Computed values

With ωB97X-D3(BJ), we obtain for gaseous PtCp2⁺ (doublet, cation of: bis(cyclopentadienyl)platinum) a min. Pt-C distance (centre to ligand) of 2.218 angstrom, a longest centre–ligand distance r_max(Pt–C) of 2.305 angstrom and an angle between the Pt–Cp centroid vectors of 180 deg.